First-principles data

1. cyclo[C(C(C)(CH3))CHCC(C)CHCH] adsorbed on Ru(10-11): rev-vdW-DF2 shortest C–Ru bond length between adsorbate and surface 1.99 Å, longest C–C bond in the adsorbed species 1.50 Å